| compound | space group | functional | N(E$_F$) [per eV per atom] |
|---|---|---|---|
| La$_8$Ga$_2$Bi | C2/m | r2SCAN meta-GGA | 0.97 |
| Rh$_5$IrAl$_6$ | Cmmm | r2SCAN meta-GGA | 0.27 |